Computed values

| formula | system | functional | remark | ¹H a_iso [MHz] | ¹H HFCC (smallest-magnitude principal component) [MHz] | ¹H hyperfine interaction along the principal axis of second-strongest coupling [MHz] | ¹H HFCC (largest-magnitude principal component) [MHz] |
|---|---|---|---|---|---|---|---|
| In-Ga-Zn oxide (amorphous, 4:2:3 metal atomic ratio) | H atom (neighbours Zn at 1.57 Å (which has 3 O), In at 2.16 Å (5 O); nearest O at 2.81 and 2.98 Å) at an O vacancy holding one H (charge 0; as H on metal; the missing O was bonded to 3 In and 1 Zn; nearest metals In at 1.9 Å, In at 2.4 Å, Zn at 2.5 Å, In at 2.6 Å and Zn at 3.6 Å) | LAK on r2SCAN geometries | not checked against measurements; a learned potential made the glass; it may ionize in a larger cell; this form is never the stable one in HSE06 | 99 | 95.0 | 96.0 | 107 |
| amorphous In-Zn-O with In:Zn = 1:2 | H atom (neighbours Zn at 1.75 Å (which has 5 O), Zn at 1.77 Å (4 O); nearest O at 2.44 and 2.54 Å) at an O vacancy with one H 2.0 Å away (charge 0; as H on metal; the missing O was bonded to 2 In and 2 Zn; the metals nearest to the vacant site are Zn at 1.9 Å, In at 2.0 Å, In at 2.2 Å, Zn at 3.0 Å and Zn at 3.3 Å) | DFT (r2SCAN) | not checked against measurements; a learned potential made the glass; it may ionize in a larger cell; this form is never the stable one in HSE06 | 138 | 136 | 137 | 141 |
| amorphous In-Zn-O with In:Zn = 1:1 | H atom (neighbours In at 1.76 Å (which has 3 O), Zn at 2.09 Å (4 O); nearest O at 2.40 and 2.58 Å) at an O vacancy with one H 2.7 Å away (charge 0; as H on metal; the missing O was bonded to 2 In and 1 Zn; the metals nearest to the vacant site are In at 1.7 Å, Zn at 2.1 Å, In at 2.2 Å, In at 3.1 Å and Zn at 3.7 Å) | HSE06 on r2SCAN geometries | not checked against measurements; a learned potential made the glass; this form is never the stable one in HSE06 | 229 | 227 | 230 | 230 |
| amorphous-phase Ga2O3 | H atom (neighbours Ga at 1.56 Å (which has 3 O); nearest O at 2.51 and 2.71 Å) at an O vacancy holding one H (charge 0; as H on metal; the missing O was bonded to 3 Ga; nearest metals Ga at 1.7 Å, Ga at 2.5 Å, Ga at 2.7 Å, Ga at 3.2 Å and Ga at 3.7 Å) | LAK on r2SCAN geometries | not checked against measurements; a learned potential made the glass; this form is never the stable one in HSE06 | 23.5 | 21.1 | 21.5 | 27.9 |